Calculated properties

formula, space group, method, me* [m_0]
Y3Sc3In2N8 (yttrium scandium indium nitride), P2/m, PBEsol, 0.27